At the r2SCAN with HSE06 band edges level, Mg on In's site in RbIn5S8 (space group C2/m) (site 2d at 0 0.5 0.5, in the growth that favours it most) shows a formation energy (E_F = E_g/2) of 0.57 eV.